Computed values

compound  case  functional  remark  quadrupole interaction constant C_Q of the ⁷¹Ga nucleus [MHz]
amorphous InGaZnO4  Ga atom (bonded to 4 O; 3.38 Å from the defect) at an O vacancy holding one H (charge -1; as H on metal; the missing O was bonded to 1 In, 2 Ga and 1 Zn; nearest metals Ga at 2.0 Å, Zn at 2.0 Å, Ga at 2.2 Å, In at 2.4 Å and Zn at 3.3 Å)  HSE06 on r2SCAN geometries  such values missed their lab check; a learned potential made the glass; it may ionize in a larger cell; metals trap two of the electrons, and in HSE06 such forms are almost never as stable as charge +1  -17.3